{"compound": "Ag6Al", "space_group": "R-3", "system": "(0001) surface, 11.6 Å film", "method": "r²SCAN+SOC", "electron work function [eV]": 4.6}
{"compound": "L12 Pt3Ti", "system": "Sn_Ti defect, with 25% tin", "method": "GGA-PBEsol", "DOS near E_F (about ±0.4 eV) [states/eV per atom]": 0.486}
{"compound": "In7Pd2Sc(100)", "space_group": "I4/mmm", "system": "6.8 Å thick layer", "method": "r²SCAN", "DOS near E_F (about ±0.2 eV) [states/eV per atom]": 0.585}
{"compound": "L12 Rh3V", "system": "W_V defect, substitution level 1/8", "method": "r²SCAN", "unit-cell parameter a [Å]": 3.782, "average bond length at the dopant site (12 nearest neighbors) [Å]": 2.685, "relative change in mean atomic volume [%]": 0.629}
{"compound": "Fe2BaSi2(101)", "space_group": "I4/mmm", "system": "15.2 Å thick layer", "method": "LDA", "remark": "doubtful: it includes the strain energy of another functional's geometry", "E_surf [J/m²]": 1.9}
{"compound": "Ga7N3Sb3As", "space_group": "P1", "method": "PET-OMAD-S (machine-learned potential)", "VRH shear modulus G [GPa]": 44.49, "Young's modulus (Voigt–Reuss–Hill average) [GPa]": 113.7, "frequency of the highest optical mode at Γ in the computed cell [cm^-1]": 509.5, "Ga7N3As4–Ga7N3Sb4 mixing energy (R3 endmembers as reference) [meV/atom]": 9.290, "Poisson's ratio (Voigt–Reuss–Hill average)": 0.278, "polycrystalline longitudinal elastic wave velocity v_l [km s⁻¹]": 4.842}
{"compound": "wolframite TaInO4(001)", "space_group": "P2/c", "system": "10.3 Å thick layer", "method": "TPSS", "remark": "doubtful: it includes the strain energy of another functional's geometry", "E_surf [J/m²]": 1.3}
{"compound": "YGeS(101)", "space_group": "P4/nmm", "system": "10.3 Å thick layer", "method": "LDA", "remark": "doubtful: it includes the strain energy of another functional's geometry", "E_surf [J/m²]": 1.1}
{"compound": "BeLa3AlS7", "space_group": "P63", "system": "Ge substituting for Al, 1 in 4", "method": "mBEEF", "net spin magnetic moment per cell [Bohr magnetons]": 1.001, "highest spin moment of any atom [Bohr magnetons]": 0.245}
{"compound": "Hf2Ti2BiSb", "space_group": "I4mm", "system": "Cd substituting for Sb, 1 in 5", "method": "PET-OMat-S (machine-learned potential)", "ΔE_sub [eV]": 1.7}
{"compound": "ScSe2", "system": "nanosheet", "method": "HSE06", "calculated largest E_g near the Fermi energy [eV]": 2.636, "calculated energy separation between the highest filled and lowest empty states [eV]": 2.636}
{"compound": "PtGdP(11-20)", "space_group": "P-6m2", "system": "10.3 Å thick layer", "method": "r²SCAN", "DOS near E_F (about ±0.2 eV) [states/eV per atom]": 0.278, "near-E_F spin polarization [%]": 8.88, "highest spin moment of any atom [Bohr magnetons]": 6.820}
{"compound": "Zn3SSeTe", "space_group": "Imm2", "method": "r²SCAN", "heat of formation [eV atom⁻¹]": -0.8}
{"compound": "Sn2PbBaO6", "space_group": "Pmm2", "system": "v_O^0 defect (site 4 of 4), 40-atom supercell, elemental reference states", "method": "LDA", "remark": "doubtful: it includes the strain energy of another functional's geometry", "energy of formation [eV]": 4.5}
{"compound": "ordered Mg0.2Hg0.4Zn0.4Te(100)", "space_group": "I-4m2", "system": "8.9 Å thick layer", "method": "HSEsol", "CBM depth below vacuum [eV]": 3.8}
{"compound": "CuLi5O4(100)", "space_group": "C2/m", "system": "6.7 Å thick layer", "method": "r²SCAN", "CBM depth below vacuum [eV]": 4.6}